Calculated properties

Calculations on monoclinic Ge<sub>4</sub>SSe<sub>3</sub> (space group Pm) with DFT (PBE) (remark: doubtful: it includes the strain energy of another functional's geometry) yield a formation energy of -0.23 eV per atom.